Calculated properties

1. Ga2Sr5 (C2/c): r²SCAN magnetic moment 0.00 Bohr magnetons per atom
2. olivine AsFeLiO4 (Pnma): r2SCAN+U magnetic moment 0.00 Bohr magnetons per atom
3. HgLiO8Pu2 (Cmmm): r²SCAN magnetic moment 0.25 Bohr magnetons per atom
4. Ca2Na2O6Re (C2/m): r²SCAN magnetic moment 0.00 Bohr magnetons per atom
5. F3O2Pd2 (C2/c): r²SCAN magnetic moment 0.00 Bohr magnetons per atom
6. Cs2PuSe3 (C2/c): r2SCAN+rVV10 magnetic moment 0.67 Bohr magnetons per atom
7. K2Sr3Mn2(P2O7)3 (P21): r2SCAN+U magnetic moment 0.00 Bohr magnetons per atom
8. GaHfLa (P4/nmm): r²SCAN magnetic moment 0.00 Bohr magnetons per atom
9. AlNi4 (I4/m): r²SCAN magnetic moment 0.31 Bohr magnetons per atom
10. C14H22CoN4O12 (P-1): r2SCAN+rVV10 magnetic moment 0.06 Bohr magnetons per atom
11. CrMn2NpO8 (Cmm2): r2SCAN+U magnetic moment 0.00 Bohr magnetons per atom
12. Ni9ZnSi2 (P4/mmm): r²SCAN magnetic moment 0.19 Bohr magnetons per atom
13. CoCd4Po5 (I-4): r2SCAN+rVV10 magnetic moment 0.00 Bohr magnetons per atom
14. MnO4Rh (P21/c): r2SCAN+U magnetic moment 0.33 Bohr magnetons per atom
15. AmO6Sr2V (Fm-3m): r²SCAN magnetic moment 0.60 Bohr magnetons per atom
16. F6PuRh (R-3): r²SCAN magnetic moment 0.62 Bohr magnetons per atom